DFT results

TaMn in Pm-3m
functional: vdW-DF
volume per atom: 14.7 Å³ per atom

Ca2CdTeO6 in Fm-3m
functional: MACE-MPA-0 (machine-learned potential)
lowest zone-centre optic mode frequency (negative when imaginary): -237.5 cm⁻¹

TaCu2Al in Fm-3m
functional: r²SCAN
remark: doubtful
N(E) within ~0.2 eV of EF: 0.479 states/eV per atom

monoclinic Mn3BiI3 in Pm
functional: GGA-PBEsol
remark: not the ground state
volume per atom: 34.6 Å³ per atom

rhombohedral Cd4MgSe5 in R-3m
functional: HSE
computed min. direct gap: 0.976 eV

monoclinic LiSe8 in C2
functional: GGA-PBEsol
N(E) within ~0.2 eV of EF: 0.227 states/eV per atom

scheelite-type BaWO4 in I41/a
functional: WC
volume per atom: 16.6 Å³ per atom

hexagonal SrPdO3 in P6322
functional: r²SCAN
volume per atom: 15.3 Å³ per atom

TaNb2W3 in P4/mmm
functional: TPSS
N(E) within ~0.2 eV of EF: 0.705 states/eV per atom

monoclinic AlVO4 in P2/c
functional: r²SCAN
computed min. direct gap: 1.831 eV

hexagonal Co6ZnGaPb4 in P6/mmm
functional: GGA-PBEsol
remark: without LO-TO splitting
highest phonon wavenumber at q = 0 (without LO–TO splitting): 254 cm⁻¹

MoPt3Al2 in P4/mmm
functional: HSE12s
volume per atom: 14.4 Å³ per atom

monoclinic LaYSc2Au4Al4 in C2/m, on the lattice of LaYSc2Au4Ga4
functional: HSE
computed VBM–CBM gap: 0.00 eV

tetragonal CsInTe2 in I-4m2
functional: PET-OMat-S (machine-learned potential)
elastic stiffness c44: 10.22 GPa
polycrystalline Poisson's ratio ν (Hill average): 0.256
longitudinal wave velocity of the polycrystalline aggregate: 2.602 km s⁻¹
transverse acoustic velocity vT in polycrystalline form: 1.490 km s⁻¹
θD from the mean sound velocity: 141.8 K

monoclinic CaMg2Ga2N4 in Cm
functional: HSEsol
computed VBM–CBM gap: 2.82 eV

cinnabar-type HgSe in P3221
functional: rVV10
computed VBM–CBM gap: 0.60 eV
lab value: HgSe (F-43m): band gap = 0.0 eV (zero-gap material)